Simulation summary

crystal  symmetry  method  result  experiment
Zr2TeSe  Pmc21  r2SCAN  formation energy -1.20 eV per atom  -
AlFe₃  Pm-3n  r2SCAN  total magnetic moment per atom 1.83 μB/atom  AlFe3 (Fm-3m): saturation moment per atom = 1.3 μB